Simulation summary

With AM05, we obtain for Ta<sub>2</sub>O<sub>5</sub> (space group C2/m) (+4.5% [001]/[010] shear strain) a strain energy of 2.541 meV atom⁻¹ and a shearing stress of 1.000 GPa.
With PBEsol, we obtain for Zn<sub>2</sub>SnCdTe<sub>4</sub> (space group I-4) (+1.5% (001) biaxial strain) a strain energy of 1.411 meV atom⁻¹ and an average in-plane normal stress (+ tensile, − compressive) of 0.463 GPa.
Calculations on orthorhombic antiperovskite Ba<sub>3</sub>GeO (+1.2% [001]/[100] shear strain) with PBEsol yield a strain energy of 0.292 meV atom⁻¹ and a shearing stress of 0.265 GPa.
With GFN1-xTB (tight binding), we obtain for Al<sub>3</sub>GaIn<sub>3</sub>P<sub>7</sub> (space group R3m) (+2% (0001) biaxial strain) a strain energy of 7.430 meV atom⁻¹ and an average in-plane normal stress (+ tensile, − compressive) of 2.482 GPa.
Calculations on Al<sub>4</sub>Ga<sub>3</sub>InN<sub>8</sub> (space group P3m1) (+2.25% [0001] uniaxial strain) with PET-MAD-S 1.6 (machine-learned potential) yield a strain energy of 6.094 meV atom⁻¹ and a longitudinal stress in uniaxial tension (+) or compression (−) of 7.631 GPa.
With PBEsol, we obtain for Zr<sub>2</sub>SrBaO<sub>6</sub> (space group Imm2) (-1% [100] uniaxial strain) a strain energy of 1.089 meV atom⁻¹ and a longitudinal stress in uniaxial tension (+) or compression (−) of -2.264 GPa.
With N12, we obtain for AlGa<sub>3</sub>As<sub>3</sub>Sb (space group R3m) (+1.2% (0001) biaxial strain) a strain energy of 2.729 meV atom⁻¹ and an average in-plane normal stress (+ tensile, − compressive) of 1.663 GPa.
Calculations on Ni<sub>2</sub>PdPt<sub>2</sub>Co<sub>3</sub> (space group Pmmm) (+1.2% [001] uniaxial strain) with EAM (force field) yield a strain energy of 0.500 meV atom⁻¹ and a longitudinal stress in uniaxial tension (+) or compression (−) of 1.109 GPa.
With r²SCAN+D3(BJ), we obtain for IF<sub>5</sub> (space group Cmc2<sub>1</sub>) (+1% (001) biaxial strain) a strain energy of -0.329 meV atom⁻¹ and an average in-plane normal stress (+ tensile, − compressive) of 0.283 GPa.
Calculations on α-Bi (-1% (10-10) biaxial strain) with PET-OMAD-S (machine-learned potential) yield a strain energy of 1.091 meV atom⁻¹ and an average in-plane normal stress (+ tensile, − compressive) of -0.503 GPa.
With SevenNet-l3i5 (machine-learned potential), we obtain for Co<sub>2</sub>Ta (space group Fd-3m) (under uniaxial strain of -4.5% in the [111] direction, other dimensions fixed) a strain energy of 34.78 meV atom⁻¹ and a longitudinal stress in uniaxial tension (+) or compression (−) of -20.29 GPa.
With PBEsol, we obtain for Li<sub>3</sub>RbS<sub>2</sub> (space group C2/m) (biaxially strained by +2.25% in the (100) plane, cell otherwise fixed) a strain energy of 3.104 meV atom⁻¹ and an average in-plane normal stress (+ tensile, − compressive) of 1.251 GPa.
Calculations on NiAs-type BaO (-2% (10-10) biaxial strain) with r²SCAN+D4 yield a strain energy of 7.546 meV atom⁻¹ and an average in-plane normal stress (+ tensile, − compressive) of -2.815 GPa.
With WC, we obtain for Hg<sub>2</sub>Mg<sub>3</sub>STe<sub>4</sub> (space group R3m) (under uniaxial strain of +3% in the [1-100] direction, other dimensions fixed) a strain energy of 5.701 meV atom⁻¹ and a longitudinal stress in uniaxial tension (+) or compression (−) of 1.874 GPa.
With PET-OMAD-S (machine-learned potential), we obtain for GaCu<sub>2</sub>PdSc<sub>4</sub> (space group R-3m) (-1% (11-20) biaxial strain) a strain energy of 1.958 meV atom⁻¹ and an average in-plane normal stress (+ tensile, − compressive) of -1.838 GPa.
Calculations on AuIn (space group Pnma) (+2.4% uniaxial strain along [100]) with HSE06 (remark: doubtful) yield a strain energy of 1.319 meV atom⁻¹.